First-principles data

Task: estimate the r2SCAN result for interstitial C near the interface of SiO2 on the polar faces of 4H-SiC (4.5 Å into the amorphous SiO2 from interface 2, the C face, (000-1), of 4H-SiC against SiO2, bonded to 1 O + 1 Si at charge +2, bonded to 1 O + 2 Si at charge -2) (remark: one site in one model; includes a wider rearrangement of the stack; not converged with the cell's size; the same calculation in HSE06 missed its lab check).
Answer: defect effective U parameter centered on charge state +1 0.75 eV